DFT results

Crystal & Space group & Theory & Remark & Result \\
\hline
Al1 K1 O4 Si1 & P31c & r2SCAN & without LO-TO splitting & highest-frequency Γ mode without LO–TO splitting 1119 1/cm \\
Mg1 O5 Si1 Sn1 & C2/c & r2SCAN & has imaginary modes & minimum phonon frequency (negative if imaginary) -101 1/cm; ω$_{max}$ 1044 1/cm; highest Γ-point LO phonon wavenumber 1044 1/cm \\
Ba1 Fe2 O8 P2 & P1 & r2SCAN+U and HSE06 & signs depend on the cell's orientation & piezoelectric strain tensor component d$_{31}$ 0.4 pC/N; piezoelectric strain tensor component d$_{32}$ -0.3 pC/N; piezoelectric strain tensor component d$_{33}$ -0.3 pC/N; piezoelectric strain tensor component d$_{34}$ -1.9 pC/N; piezoelectric strain tensor component d$_{35}$ -1.9 pC/N; piezoelectric strain tensor component d$_{36}$ -0.3 pC/N \\
ordered La$_2$Se$_{0.5}$S$_{2.5}$ & Immm & r2SCAN+rVV10 and r2SCAN & - & Fröhlich polaron constant α of conduction electrons 2.02; polaron binding energy E$_{pol}$ (electron) 64 meV; polaron-renormalized electron effective mass 0.87 m0; average longitudinal optical (LO) phonon energy 31 meV \\